formula, symmetry, system, method, remark, result
LiLa2FeO6, "R-3, #148", "point defect Ti_Fe, 1 in 4", PBEsol, not the ground state; doubtful, net spin moment of the cell 9.94 μB
Mg3Hg2ZnTe6, P3m1, "As substituting for Te (next to 4 Hg), 1 in 18", vdW-DF2, doubtful, net spin moment of the cell 0.333 μB; largest spin moment on one atom 0.058 μB
TlGeSbBr6, "P312, #149", "neutral point defect Li_i, 27-atom cell", PBEsol, "doubtful: the moment doesn't fit the electron count, so bands are partly filled on this k-mesh", net spin moment of the cell 0.735 μB; largest spin moment on one atom 0.076 μB
SrLa2P2N6, "P-1, #2", "neutral point defect V_N (site 3 of 3), 33-atom cell", r2SCAN+D4, -, net spin moment of the cell 1 μB; largest spin moment on one atom 0.126 μB
BaSrMg2Bi4, I4mm, "Pb substituting for Bi (site 2 of 3), 1 in 20", mBEEF, "doubtful: the moment doesn't fit the electron count, so bands are partly filled on this k-mesh", net spin moment of the cell 0.504 μB; largest spin moment on one atom 0.026 μB
In2Ga4PAs5, "P3m1, #156", "neutral point defect As_Ga (site 3 of 4), 36-atom cell", r2SCAN, -, net spin moment of the cell 0.000 μB; largest spin moment on one atom 0.000 μB
RbSrSb, "P4/nmm, #129", "point defect Si_Sb, 1 in 8", AM05, -, net spin moment of the cell 1 μB; largest spin moment on one atom 0.530 μB
Mg2CdHgTe4, "I-4, #82", "point defect As_Te, 1 in 16", HSE06, doubtful, net spin moment of the cell 0.989 μB
α-quartz SiO2, P3221, "Re substituting for Si, 1 in 9", TPSS, -, net spin moment of the cell 1 μB
ScZnCrO4, "Imma, #74", "point defect F_O (next to 2 Cr, 1 Sc and 1 Zn), 1 in 16", PBEsol, doubtful, net spin moment of the cell 0.004 μB; largest spin moment on one atom 2.617 μB
2H-SnS2, -, "point defect Cu_Sn, 1 in 9", LDA+U, -, net spin moment of the cell 0.924 μB; largest spin moment on one atom 0.204 μB
TiGeO4, Pmc21, "neutral Ti vacancy, 24-atom cell", r2SCAN+rVV10, -, net spin moment of the cell 2 μB; largest spin moment on one atom 0.670 μB
Cs2TeCl4I2, "I4/m, #87", "neutral point defect Te_I, 36-atom cell", r2SCAN+rVV10, -, net spin moment of the cell 1 μB; largest spin moment on one atom 0.565 μB
CuC2N3, "Cmcm, #63", "point defect Ge_N (next to 1 C), 1 in 24", rVV10, -, net spin moment of the cell 1 μB; largest spin moment on one atom 0.093 μB
NiAs-type MgTe, "P63/mmc, #194", "point defect Si_Te, 1 in 24", r2SCAN, -, net spin moment of the cell 2 μB; largest spin moment on one atom 0.780 μB
VCdI4, -, "neutral Cd vacancy in a sheet, 36-atom cell", r2SCAN+D3(BJ)-ATM, -, net spin moment of the cell 16 μB; largest spin moment on one atom 2.751 μB